Calculated properties

Calculations on an F atom (in C5H2F6O2; bonded to C; F-C 1.33 Å; one of 3 alike) of reacted hexafluoroacetylacetone (enol) (inserted into a surface Si-Si bond) on Si(100)-(2×1), with one F on each dimer atom (coverage 0.85 per nm²) with r2SCAN ΔSCF on r2SCAN+rVV10 geometries (remark: its lab check passed, but had no case like this; other products may be lower) yield a binding energy E_b of the fluorine 1s level with respect to the vacuum level of the surface without adsorbates (calibrated to one measured line) of 693.74 eV. Calculations on interstitial H near the interface of SiO2 on 4H-SiC(1-100) (1.8 Å into the 4H-SiC from interface 2, bonded to 1 Si at charge +1, bonded to 1 Si at charge -1) with HSE06 (remark: one site in one model; includes a wider rearrangement of the stack; involves a charge that breaks a bond of the interface's own; the defect moves or rebonds away from this site; this method missed its lab check) yield a thermodynamic transition level ε(+1/0) relative to the 4H-SiC valence band maximum of 0.91 eV, an E_C − ε(+1/0) of 4H-SiC of 2.23 eV, an E_t − E_v (+1/0), a-SiO2 of 3.40 eV, a trap depth below the conduction band of amorphous SiO2, +1/0 transition of 4.07 eV, a thermodynamic transition level ε(0/-1) relative to the 4H-SiC valence band maximum of 2.03 eV and an E_C − ε(0/-1) of 4H-SiC of 1.10 eV. Calculations on an O atom (neighbours Ga at 1.86 Å (which has 4 O), Ga at 1.86 Å (4 O), In at 2.19 Å (5 O); 3.72 Å from the defect) at an O vacancy (charge 0; the missing O was bonded to 1 In and 2 Ga; nearest metals Ga at 1.6 Å, In at 1.7 Å, Ga at 1.9 Å, Ga at 3.0 Å and Ga at 3.4 Å) in indium gallium oxide (amorphous, 1 In per 2 Ga) with r2SCAN with half a core hole (remark: such values missed their lab check; a learned potential made the glass) yield a chemical shift of the O K absorption edge onset vs. the same atom with the defect absent of 0.50 eV and an O K-edge XAS spectral centroid relative to that of the same atom in the absence of the defect of -0.05 eV. With DD-PBE0 + transition-state theory with r2SCAN prefactors, we obtain for Cl occupying the oxygen site in underdense a-InGaZnO4 (ρ = 5.53 g cm⁻³) (averaged across sites) (remark: a learned potential made the glass; not checked against measurements; a lower hop is often missed; one hop doesn't show how mobile it is) a lg of the lowest-barrier Cl migration-hop rate in s⁻¹, charge +1, at 100 °C of -0.2, a lg of the lowest-barrier Cl migration-hop rate in s⁻¹, charge +1, at 250 °C of 3.6 and a lg of the lowest-barrier Cl migration-hop rate in s⁻¹, charge +1, at 400 °C of 5.7. Calculations on a Zr atom occupying a Nb lattice site (ZrNb) in NbB2 (No. 191) with PBEsol on r2SCAN geometries (remark: not checked against measurements) yield a Zr impurity formation energy, referenced to bulk Zr and bulk Nb of -0.85 eV. Calculations on polar orthorhombic (Pca21) ZrO2 with Er on 6.25% of the cation sites and compensating vacancies on 1.56% of the O sites (clamped to the polar phase's (111) plane at 0% biaxial strain, in its own lowest orientation, one quasi-random Zr30Er2O63 cell) with r2SCAN+rVV10 yield a volume per cation site of 34.24 Å^3 and an average in-plane stress (positive = tensile, negative = compressive) of 0.1 GPa. Calculations on a complex of a vanadium atom occupying a Si lattice site and a Sc atom occupying a Si lattice site in 4H-SiC (No. 186) (4H polytype, charge -1, spin 1/2, on the quasi-cubic site of Si and the quasi-cubic site of Si, about C1 symmetry, nucleus: C with 2 Si at 1.82 to 1.83 Å, 1 V at 1.88 Å and 1 Sc at 2.12 Å, 1.88 Å from the atom with the most spin) with DD-PBE0 on HSE06 geometries yield an isotropic HFCC for ¹³C of -22.5 MHz, a dipolar ¹³C hyperfine coupling constant T (A∥ = a_iso + 2T) of -3.97 MHz and a Voronoi atomic spin population ρ of -0.030 electrons. With r2SCAN, we obtain for the W-Al pair (WHf–AlHf) in monoclinic HfO2 (No. 14) (lowest-energy configuration for each charge state) (remark: its two charges lie on unlike sites or axes; not checked against measurements) an acceptor level (0/-) above E_v of 3.18 eV, a pressure coefficient of the energy separation from the VBM up to the (0/-1) level of 17 meV/GPa and a d(E_C − E_T)/dp, 0/-1 level of -11 meV/GPa. Calculations on the reaction O-Ti(OMe)3* + H2O → O-Ti(OH)(OMe)2* + MeOH (co-reactant's ligand exchange; following O-H* + Ti(OMe)4 → O-Ti(OMe)3* + MeOH; the grafted Ti is bonded to one O and one OH of the surface) on hydroxylated anatase TiO2(001) surface with a terminal OH density of 4.7 nm⁻² (1.28 nm² surface cell) with HSE06-D3(BJ)//r2SCAN+rVV10 (remark: not checked against measurements) yield an adsorption energy before reaction (negative if bound) of -0.71 eV, an energy of the separated products relative to the separated reactants of 0.53 eV, a best-site reaction energy including product desorption, from separated reactants to separated products (best of the sites found) of 0.14 eV, a product-complex energy relative to the separated reactants (products adsorbed, not yet desorbed) of 0.08 eV and an energy of desorption of the gaseous product of 0.45 eV. Calculations on the band of the O-H stretch of hydrogen-bonded OH bonded to Hf and Si (one mode per cell) at the reacting site before the step O-HfBr3* + NH3 → O-HfBr2(NH2)* + HBr (earlier: HfBr4 binds at O-H and loses Br as HBr) on Q³ α-cristobalite SiO2(101) surface (4.9 SiOH nm⁻²) (cell area 1.6 nm²) with HSE06-D3(BJ) (remark: such values missed their lab check in r2SCAN+rVV10) yield a band position (harmonic approximation) of 3635 cm⁻¹. With r2SCAN+rVV10, we obtain for polar orthorhombic HfO2 (space group 29) with cation-site Gd at 6.25% and compensating O vacancies on 1.56% of the O sublattice ((111) film under -2% biaxial strain, one quasirandom Hf30Gd2O63 supercell, lowest of the unconstrained polarization-reversal paths found, 32 f.u. reversed) (remark: 4f levels left out) a volume per cation at the transition state of 33.00 Å^3 and a calculated electronic band gap (at the transition state) of 3.75 eV. Calculations on the Zr-Ga pair (ZrAl–GaAl) in corundum (Al2O3) (q = +1) with r2SCAN (remark: such values missed their lab check, which had only other elements) yield an Al 2p ΔBE (initial state, defective minus perfect crystal, 3-atom average at 2.9 Å from the defect center) of 0.36 eV and an Al 2p ΔBE (initial state, defective minus perfect crystal, 2-atom average at 3.0 Å from the defect center) of 0.47 eV.